Calculated properties

Task: estimate the optPBE-vdW result for a Rh_Ta center in anti-CdI2-type tantalum hemicarbide (1-in-18 replacement).
Answer: substitution energy 1.73 eV